* (101) surface of α-cristobalite SiO2 with 4.9 Q³ silanols per nm², reaction Y-O-H* + GaMe3 → Y-O-GaMe2* + CH4 (next cycle's ligand exchange; following O-H* + YCp3 → O-Y(C5H5)2* + CpH and then O-Y(C5H5)2* + H2O → O-Y(C5H5)(OH)* + CpH and then O-Y(C5H5)(OH)* + H2O → O-Y(OH)2* + CpH; the grafted Y is bonded to three O and one OH of the surface), simulation cell of area 1.63 nm²: r2SCAN+rVV10 (remark: a surface group had already gained or lost an atom, unlike in the equation; the starting fragment isn't quite the equation's) ZPE contribution to E_a (from the adsorbed state) -0.11 eV, ΔZPE‡ relative to the separated reactants -0.03 eV, ΔE_ZPE for reactant adsorption before reaction 0.08 eV, vibrational zero-point energy of the separated products relative to the separated reactants 0.07 eV
* Zr(CH3CH(CH2)CH3)Cl3 adsorbed on Al-terminated D023-ZrAl3(110): rev-vdW-DF2 total net Bader charge summed over the adsorbate atoms -1.56 e, work-function difference between the surface with and without the adsorbate, one adsorbate per 1.47 nm² -0.08 eV, largest harmonic frequency of the adsorbed species 2997 cm^-1
* La_i in amorphous Ta3N5, total cell charge +3, mean over cells of the lowest-energy site: DFT-r2SCAN (remark: a learned potential made the glass) atoms-in-molecules (AIM) charge on La 2.05 e, total spin moment M_tot 0.0 μB
* WO3 [#14], Sr replacing W (Sr_W): DFT-HSE06 (remark: the host's gap is unsure) charge-state transition level (+2/+4) referenced to the VBM 0.99 eV, charge-state transition level (+2/+4) under the CBM 2.17 eV, charge-state transition level (0/+2) referenced to the VBM 1.42 eV, charge-state transition level (0/+2) under the CBM 1.74 eV, charge-state transition level (-2/0) referenced to the VBM 1.69 eV, charge-state transition level (-2/0) under the CBM 1.47 eV
* Si(100)-(2×1), with one H on each dimer atom, reaction Si-H* + Si3H8 → Si-SiH2(SiH3)* + SiH4 (ligand exchange on a hydrogen-ended surface), 1.18 nm² cell: HSE06-D3(BJ)//r2SCAN+rVV10 (remark: its k-points omit Γ, so the gap may be too wide) vacuum-referenced LUMO level of the slab after the step and desorption of any gaseous product -3.37 eV
* lone Ag atom adsorbed on Co(0001) with both in-plane lattice constants expanded by 1.5%: transition-state theory on r2SCAN+rVV10 with RPBE's prefactor (remark: not checked against measurements; only a scale, as the barrier is under 3 kT) single-path hopping rate in the most favorable direction at 25 °C 1.6e+11 s⁻¹, single-path hopping rate in the most favorable direction at 100 °C 2.3e+11 s⁻¹, single-path hopping rate in the most favorable direction at 250 °C 3.5e+11 s⁻¹, single-path hopping rate in the most favorable direction at 400 °C 4.4e+11 s⁻¹
* gaseous Si(vinyl)3, name: trivinylsilicon: binary-encounter-Bethe (BEB) theory on Hartree-Fock orbitals with an ωB97M-V threshold (remark: this method missed its lab check) peak total electron-impact ionisation cross-section 17.8 Å²
* monoclinic HfO2 [#14], Ta-La pair (Ta_Hf–La_Hf), charge -1, spin 1/2, about C1 symmetry, nucleus: La with 7 O at 2.25 to 2.45 Å, part of the defect, 3.35 Å from the atom with the most spin: r2SCAN on HSE06 geometries Voronoi spin population of the atom 0.003 electrons
* bare m-ZrO2(001) surface, ordered monolayer of the sulfonic acid C4H10O3S (R-SO3H → RSO3* + H*, R = butyl, H* on a surface anion), molecular coverage 2.48 nm⁻², 2 per periodic cell: r2SCAN+rVV10 on rev-vdW-DF2 geometries (remark: this kind of calculation missed its lab check; such changes were mostly too negative; the surface may rebuild to a lower form; includes a rearrangement of the surface) ΔΦ (vacuum level shift, no band bending) -0.97 eV
* amorphous oxide with a metal composition of In:Ga:Zn = 3:1:2, O atom (bonded to 3 In; 3.27 Å from the defect) at an O vacancy with one H 3.3 Å away (charge -1; as H on metal; the missing O was bonded to 3 In and 1 Zn; the metals nearest to the vacant site are In at 1.7 Å, In at 2.1 Å, In at 2.5 Å, In at 2.7 Å and Zn at 3.7 Å): DFT-r2SCAN (remark: not checked against measurements; a learned potential made the glass; it may ionize in a larger cell; metals trap two of the electrons, and in HSE06 such forms are almost never as stable as charge +1; without the cell's charged background, about 0.2 eV higher per unit of positive charge; with the core hole its sign may differ) initial-state contribution to the O 1s binding energy shift from the average over O atoms in the defect-free film -0.76 eV, initial-state oxygen 1s core-electron binding energy minus that of the same atom without the defect -0.10 eV
* 4H-SiC [P63mc], Ti on Si's site next to interstitial O, 4H polytype, charge +1, spin 1/2, on the quasi-cubic site of Si, about Cs symmetry, nucleus: Ti with 1 O at 1.93 Å and 5 C at 1.97 to 2.83 Å, part of the defect, 2.35 Å from the atom with the most spin: DFT-HSE06 Voronoi spin population of the atom 0.136 electrons, PAW-sphere p spin population of the atom 0.004 electrons, d-orbital spin population in the atom's PAW sphere 0.123 electrons
* Ni(PF3) adsorbed on Ni-terminated δ-Ni2Si(100) (axes b < a < c) precovered with 1.9 PF3 per nm², 1.05 nm² cell: r2SCAN+rVV10//rev-vdW-DF2 (remark: the same calculation in rev-vdW-DF2 missed its lab check on clean surfaces) energy of formation from Ni(s), HF(g), PH3(g) and H2(g) -3.20 eV, change in adsorption energy relative to the clean surface (positive = weaker binding) -0.02 eV